{"compound": "inverse perovskite Ti3InN", "system": "Rh substitutional on Ti (Rh_Ti), 1 out of 24", "method": "PBEsol+DMFT", "largest lasting moment of a d shell in the paramagnet [μB]": 0.376, "largest instantaneous moment of a d shell [μB]": 1.649}
{"compound": "Rh2O3(II)-type diiron trioxide(100) surface", "system": "6.9 Å thick film", "method": "PBEsol+DMFT", "largest lasting moment of a d shell in the paramagnet [μB]": 4.747, "largest instantaneous moment of a d shell [μB]": 4.770}